We ran derived from the RPA on formation and cohesion (on PBEsol's orbitals) on Pb3 Y1 (Pm-3m) and found that its RPA formation energy of the compound per Pb atom is -0.47 eV.